r2SCAN+rVV10 with HSE06 band edges run on cubic Nb3Al2C(110) on cubic KTaO3(110) (remark: this method failed a lab check: a barrier's change between two metals on one substrate) finished: electron Schottky barrier = -0.192 eV, hole Schottky barrier = 3.62 eV
r2SCAN+rVV10 run on hexagonal Ti5Si3(10-10) on SnSe(100) (Pnma) finished: shortest nearest-neighbor distance across the interface = 2.50 Å, dipole potential step across the interface = 0.0800 eV
r2SCAN+rVV10 run on cubic Si(110) on cubic Ho2O3(110) finished: work of separation W_sep = 2.00 J/m^2, shortest nearest-neighbor distance across the interface = 1.68 Å, dipole potential step across the interface = 2.87 eV
r2SCAN+rVV10 run on Pm-3m SrTiO3(100) on I-42m Cu2HgGeS4(001) finished: work of separation W_sep = 0.867 J/m^2, shortest nearest-neighbor distance across the interface = 1.93 Å, dipole potential step across the interface = 0.123 eV
r2SCAN+rVV10 run on cubic DyH2(110) on hexagonal GaN(11-20), lattice match 3 finished: shortest nearest-neighbor distance across the interface = 1.71 Å, dipole potential step across the interface = -2.38 eV
r2SCAN+rVV10 run on Fm-3m NaBr(110) on I4/mmm Na2HgO2(110), fit 2 finished: work of separation W_sep = 0.416 J/m^2, shortest nearest-neighbor distance across the interface = 2.36 Å, dipole potential step across the interface = 0.480 eV
r²SCAN run on HfNi4Be2Si2 (P4/mmm), (001) surface, another cut, no spin finished: surface energy γ = 2.31 J/m^2
r2SCAN+rVV10 with HSE06 band edges run on rock-salt MgO(100)/cubic Ba2MgWO6(100) interface finished: valence band offset Ev(MgO) − Ev(Ba2MgWO6) = 0.494 eV, conduction band offset Ec(MgO) − Ec(Ba2MgWO6) = 2.90 eV
r2SCAN+rVV10 with HSE06 band edges run on tetragonal SrS2(001)/monoclinic Ga2O3(100) interface finished: valence band offset Ev(SrS2) − Ev(Ga2O3) = 1.01 eV, conduction band offset Ec(SrS2) − Ec(Ga2O3) = -0.778 eV
r2SCAN+rVV10 run on P6/mmm YSi2(10-10) on P63/mmc BN(0001) finished: shortest nearest-neighbor distance across the interface = 3.37 Å, dipole potential step across the interface = 0.397 eV
r2SCAN+rVV10 run on I4/mmm Gd2BiO2(001) on F-43m ZnS(100) finished: shortest nearest-neighbor distance across the interface = 2.96 Å, dipole potential step across the interface = -1.73 eV
r2SCAN+rVV10 with HSE06 band edges run on cubic CdTe(100)/L-Mg2NF(001) interface finished: valence band offset Ev(CdTe) − Ev(Mg2NF) = 0.780 eV, conduction band offset Ec(CdTe) − Ec(Mg2NF) = -1.60 eV
r2SCAN+rVV10 run on P-421c Pd4Se(100) on R-3c InF3(01-12) finished: shortest nearest-neighbor distance across the interface = 2.20 Å, dipole potential step across the interface = -0.621 eV
r2SCAN+rVV10 with HSE06 band edges run on Pm-3m RuAl(100) on R-3m B6O(10-11) (remark: this method failed a lab check: a barrier's change between two metals on one substrate) finished: electron Schottky barrier = 1.43 eV, hole Schottky barrier = 1.37 eV
r2SCAN+rVV10 run on Pm-3n V3Sn(100) on Fm-3m NaH(100) (remark: this method failed a lab check: work of separation) finished: work of separation W_sep = 1.19 J/m^2
r2SCAN+rVV10 run on F-43m GaSb(110) on F-43m SiC(110) finished: work of separation W_sep = 1.50 J/m^2, shortest nearest-neighbor distance across the interface = 2.07 Å, dipole potential step across the interface = -0.312 eV
r2SCAN+rVV10 with HSE06 band edges run on monoclinic YTaO4(001)/fluorite CaF2(110) interface, lattice match 2 finished: valence band offset Ev(YTaO4) − Ev(CaF2) = 2.18 eV, conduction band offset Ec(YTaO4) − Ec(CaF2) = -1.68 eV
r2SCAN with HSE06 band edges run on Re/Cd2SeTe(110) interface (remark: this method failed a lab check: a barrier's change between two contacts on one III–V crystal; this method failed a lab check: a barrier's change between two nitrides or other such compounds on Si or Ge) finished: electron Schottky barrier = -0.370 eV, hole Schottky barrier = 1.47 eV
r²SCAN run on Sc6In2B (Fm-3m, no. 225) finished: modulus of rigidity = 52 GPa, Young's modulus (Y) = 124 GPa
r2SCAN+rVV10 run on fcc Al(100) on orthorhombic SrZrO3(010) finished: shortest nearest-neighbor distance across the interface = 1.84 Å, dipole potential step across the interface = 1.82 eV
r2SCAN+rVV10 run on Pm-3m PrCd(100) on I4/mmm Cs2HgO2(001) finished: shortest nearest-neighbor distance across the interface = 2.18 Å, dipole potential step across the interface = 1.39 eV
r2SCAN with HSE06 band edges run on TiN/AlP(001) interface (remark: this method failed a lab check: a barrier's change between two contacts on one III–V crystal; this method failed a lab check: a barrier's change between two nitrides or other such compounds on Si or Ge) finished: electron Schottky barrier = 0.836 eV, hole Schottky barrier = 1.42 eV
r2SCAN+rVV10 run on hexagonal TaB2(0001) on hexagonal AlN(0001)B, lattice match 2 (remark: this method failed a lab check: work of separation) finished: work of separation W_sep = 4.69 J/m^2
r2SCAN+rVV10 run on fcc Ag(111) on zinc-blende AlSb(110) (remark: this method failed a lab check: work of separation) finished: work of separation W_sep = 1.20 J/m^2